DFT results

At the DFT-LDA level, VMn2Al (I4/mmm) (remark: doubtful) shows a near-Fermi-level density of states (DOS, window half-width ≈ 0.4 eV) of 0.863 states/eV per atom, a spin polarisation near the Fermi level of -7.02 % and a largest local spin magnetic moment μ_spin of 2.968 μB. In experiments on VMn2Al (L21, Fm-3m), the ordered moment is 1.5 μB (for Mn, 298 K, neutron powder diffraction).
At the GGA-PBEsol level, CdHgZn2S4 (R3m) (remark: without LO-TO splitting) shows a top zone-centre optical mode of 333 1/cm.
According to r2SCAN+rVV10, CaAu2F8 (C2/m) has a lowest Γ-point phonon frequency excluding acoustic modes (imaginary reported as negative) of -37.87 1/cm.
At the r2SCAN0 level, bct Si (I4/mmm) (at p = 4 GPa) shows a theoretical band-gap energy of 1.33 eV. Experimentally, Si (Fd-3m) at ambient pressure has a band gap of 1.1 eV (bulk).